Task: estimate the LDA result for CsSrBi (space group P4/nmm).
Answer: wavenumber of the lowest-lying optical phonon at the Brillouin zone centre (negative if imaginary) 32.94 cm^-1

Task: estimate the optB88-vdW result for PdHF6 (space group C2/m).
Answer: wavenumber of the lowest-lying optical phonon at the Brillouin zone centre (negative if imaginary) 51.82 cm^-1

Task: estimate the LDA result for FeCoNi6 (space group P4/mmm).
Answer: wavenumber of the lowest-lying optical phonon at the Brillouin zone centre (negative if imaginary) 155.1 cm^-1

Q: What does PET-OMAD-S (machine-learned potential) give for AuSbTe (space group C2/c) (remark: doubtful: it relaxed to a cell whose proportions differ from the given one's by over 8%)?
A: The wavenumber of the lowest-lying optical phonon at the Brillouin zone centre (negative if imaginary) is 35.14 cm^-1.